{"compound": "amorphous indium gallium zinc oxide with an atomic ratio of In:Ga:Zn = 1:1:2", "system": "Zn atom (bonded to 4 O; 3.67 Å from the defect) at an O vacancy (charge 0; the missing O was bonded to 2 In and 1 Ga; nearest metals Ga at 1.5 Å, In at 1.7 Å, In at 2.2 Å, Ga at 3.3 Å and Ga at 3.5 Å)", "method": "HSE06 on r2SCAN geometries", "remark": "such values missed their lab check; a learned potential made the glass", "⁶⁷Zn NQCC (C_Q) [MHz]": 23.3}
{"compound": "zinc-blende GaSb", "space_group": "F-43m", "system": "Ga on Sb's site next to Te on Sb's site, charge -1, atom: Sb with 4 Ga at 2.64 to 2.69 Å, 4.3 Å from the defect", "method": "PBEsol ΔSCF on r2SCAN geometries", "remark": "such values missed their lab check, which had only other elements; one k-point can split like atoms by about 0.3 eV", "Sb 3d BE shift vs. pristine crystal [eV]": -0.28}
{"compound": "C-type yttria", "system": "Zr–H defect pair (Zr(Y)–Hᵢ), charge -1, spin 1/2, on the Y site with 6 O at a mean 2.28 Å, about C1 symmetry, nucleus: O with 4 Y at 2.24 to 2.31 Å, 4.08 Å from the atom with the most spin", "method": "r2SCAN on HSE06 geometries", "nuclear quadrupole coupling constant of ¹⁷O [MHz]": -0.88, "spin density integrated over the atom's Voronoi cell [electrons]": 0.041}
{"compound": "A-lanthana", "system": "Hf–O defect pair (Hf(La)–Oᵢ), charge -1, C3 but nearly C3v symmetry, local vibrational mode: the 3rd highest of 4, mostly of atoms other than the defect's O, 2-fold degenerate", "method": "r2SCAN meta-GGA", "remark": "its lab check passed, but had no case like this; the structure may be metastable in r2SCAN; may lie within the host's longitudinal optical band", "harmonic wavenumber ν̃ [cm^-1]": 560, "harmonic frequency from the reduced set of displacements used to compare functionals [cm^-1]": 562}
{"compound": "Al(111) (clean surface)", "system": "B atom (in B2H5; bonded to 4 H and B) of the adsorbed product of the step B2H6 → H* + B2H5* (B2H6 dissociates at its B-H bond), surface coverage 0.91 nm⁻²", "method": "r2SCAN on r2SCAN+rVV10 geometries", "remark": "the product may have lower forms", "atoms-in-molecules (AIM) charge on B in the ground state [e]": 1.82, "Bader charge of B with the core hole (hole charge included) [e]": -0.21, "increase in the adsorbate's Bader electron population with the core hole (an overestimate of the charge transfer)": 0.81}
{"compound": "gaseous Pt(CO)2(PMe3)", "system": "name: dicarbonyl(trimethylphosphine)platinum", "method": "binary-encounter-Bethe (BEB) theory on G0W0 levels//ωB97X-D3(BJ)", "remark": "not checked against measurements", "⟨σ_ion v⟩ for Maxwellian electrons at kT_e = 2 eV [m³/s]": 1.3e-15, "⟨σ_ion v⟩ for Maxwellian electrons at kT_e = 3 eV [m³/s]": 7.8e-15, "⟨σ_ion v⟩ for Maxwellian electrons at kT_e = 5 eV [m³/s]": 4.2e-14, "⟨σ_ion v⟩ for Maxwellian electrons at kT_e = 10 eV [m³/s]": 2e-13}
{"compound": "amorphous In-Ga-O with In:Ga = 2:1", "system": "O atom (bonded to 3 In and 1 Ga; 3.33 Å from the defect) at an O vacancy holding two H (charge 0; as two H on metals; the missing O was bonded to 1 In and 2 Ga; nearest metals Ga at 2.0 Å, Ga at 2.1 Å, In at 2.4 Å, In at 2.9 Å and Ga at 3.6 Å)", "method": "r2SCAN meta-GGA", "remark": "such values missed their lab check; a learned potential made the glass; the sign means little, as η is near 1", "C_Q (e²qQ/h) of ¹⁷O [MHz]": 2.86, "quadrupolar asymmetry parameter η_Q": 0.98}
{"compound": "bare (110) surface of RuO₂", "system": "ordered monolayer of the alcohol C8H18O (R-OH → RO* + H*, R = octyl, H* on a surface anion), packing density 3.4 molecules/nm², 2 per supercell", "method": "r2SCAN+rVV10 on rev-vdW-DF2 geometries", "remark": "not checked against measurements; r2SCAN+rVV10's magnetism here may be an artefact", "φ (uncoated substrate) [eV]": 5.61}
{"compound": "aqueous Si-Ge scission with OH⁻ as the etching species (SiF₃-Ge(SiH₃)₃ cluster for SiGe)", "system": "1 M etchant, 3 more waters treated explicitly, associative channel", "method": "ωB97M-V/C-PCM//B3LYP-D4", "remark": "this method missed its lab check; the change with temperature is unreliable; rough, as its top isn't a saddle; ωB97M-V's barriers for Ge and SiGe are far above those from measured etch rates", "log10 of the pseudo-first-order Eyring rate constant per bond in s⁻¹ at 80 °C and 1 mol/L etchant": 5.6}
{"compound": "α-quartz silicon dioxide", "space_group": "P3₂21, #154", "system": "S–Sn defect pair (S(O)–Sn(Si)), net spin moment: 0 μB for charge +2, 1 μB for charge +1, metastable defect configuration for charge +2", "method": "r2SCAN meta-GGA", "remark": "it has rearranged away from the named sites; one charge is never the lowest (negative U); one charge would lose its carrier to a band; one vibration describes it poorly; such barriers missed their lab check, and real ones can be far lower", "ΔE_b for hole capture, q = +1 (classical, from potential energy curves along the configuration coordinate) [eV]": 1.60}
{"compound": "amorphous indium gallium zinc oxide with an atomic ratio of In:Ga:Zn = 10:1:1", "system": "O atom (neighbours Ga at 1.89 Å (which has 3 O), In at 2.14 Å (5 O), In at 2.29 Å (5 O), In at 2.29 Å (6 O); 2.27 Å from the defect) at an O vacancy (charge 0; the missing O was bonded to 2 In and 1 Ga; nearest metals Ga at 1.5 Å, In at 1.6 Å, In at 2.3 Å, In at 3.2 Å and In at 3.5 Å)", "method": "HSE06 ΔSCF on r2SCAN geometries", "remark": "not checked against measurements; a learned potential made the glass", "oxygen 1s core-level binding energy minus its mean value in the film without defects [eV]": 0.68}
{"compound": "aluminum nitride (AlN)", "system": "Pd at the Al position, charge -3, defect conc. 1E20 cm-3, w/o free-carrier scattering", "method": "r2SCAN + T-matrix and Boltzmann transport", "remark": "this method missed its lab check on dopants that give free carriers; the defect's scattering is probably a little low", "mode-averaged phonon-defect scattering rate at ν = 2 THz [ns⁻¹]": 220, "mode-averaged phonon-defect scattering rate at ν = 3 THz [ns⁻¹]": 65, "mode-averaged phonon-defect scattering rate at ν = 4 THz [ns⁻¹]": 86, "mode-averaged phonon-defect scattering rate at ν = 6 THz [ns⁻¹]": 160, "mode-averaged phonon-defect scattering rate at ν = 8 THz [ns⁻¹]": 200, "mode-averaged phonon-defect scattering rate at ν = 12 THz [ns⁻¹]": 190}
{"compound": "monoclinic gallium(III) oxide", "system": "Al–Ca defect pair (Al(Ga)–Ca(Ga)), charge 0, spin 1/2, on the Ga site with 6 O at a mean 2.00 Å and the Ga site with 6 O at a mean 2.00 Å, about C1 symmetry, nucleus: O with 2 Ga at 1.87 to 1.88 Å and 1 Al at 1.90 Å, 2.6 Å from the atom with the most spin", "method": "HSE06 hybrid DFT", "integrated p spin density inside the atomic PAW sphere [electrons]": 0.066}
{"compound": "reaction Ni(Cp)* → Ni(cyclo[CCHCHCHCH])* + H* on Al-terminated Ni2Al3(10-11)", "method": "harmonic transition-state theory on r2SCAN+rVV10//rev-vdW-DF2", "remark": "the same calculation in rev-vdW-DF2 missed its lab check on barriers", "log₁₀ of the forward rate constant k_f (s⁻¹) at 200 °C": -3.9, "log₁₀ of the forward rate constant k_f (s⁻¹) at 300 °C": -1.0, "log₁₀ of the forward rate constant k_f (s⁻¹) at 400 °C": 1.0, "log10 of the reverse rate constant in s⁻¹ at 300 °C, per site at unit coverages": 0.9}
{"compound": "CF3CHCHC(CF3)O adsorbed on Al/Cu-terminated θ-CuAl2(101)", "method": "rev-vdW-DF2", "remark": "the surface itself rearranges", "shortest O-Al distance (adsorbate O, surface Al) [Å]": 1.79, "shortest C-Al distance (adsorbate C, surface Al) [Å]": 2.08, "r(O–C) within the adsorbate [Å]": 1.36, "r_max(C–C), adsorbate-internal bonds [Å]": 1.51, "longest carbon-fluorine bond length in the adsorbate [Å]": 1.38}
{"compound": "bare W(110)", "system": "surface W atom (bonded to 10 W, and to N of the adsorbate; 0.1 Å above the adsorbate-free surface's top heavy atom) beside intact adsorbed NEt3, coverage 0.88 per nm²", "method": "r2SCAN ΔSCF on r2SCAN+rVV10 geometries", "remark": "its lab check passed, but had no case like this", "BE(W 4f7/2) relative to the Fermi edge with single-line experimental calibration [eV]": 31.28, "W 4f7/2 relative binding energy (substrate line set to zero) [eV]": -0.11, "W 4f7/2 core-level shift excluding final-state screening, relative to the same line of the substrate [eV]": 0.08, "W 4f7/2 final-state shift vs. the substrate line [eV]": -0.19}